First-principles data

Formula	Space group	Functional	Electron band mass [m_e]
Hg3Mg6SeS5Te3	P31m	DFT-HSE06	0.15